First-principles data

* Pt(111), with a quarter layer of O in fcc hollows (2×2), etch step *Pt + *OH + HF(g) → *Pt-F + H2O(g) (HF turning OH into H2O; once the site has reacted with 1 HF), lateral cell area of 1.07 nm²: transition-state theory on r2SCAN+rVV10 (remark: not checked against measurements; a lower path may exist; its electronic state is in doubt; the products lie above the transition state) log10 of the rate coefficient in s⁻¹ for crossing the activation barrier from the adsorbed state, 25 °C 11.3, log10 of the rate coefficient in s⁻¹ for crossing the activation barrier from the adsorbed state, 250 °C 11.9, log10 of the rate coefficient in s⁻¹ for crossing the activation barrier from the adsorbed state, 600 °C 12.2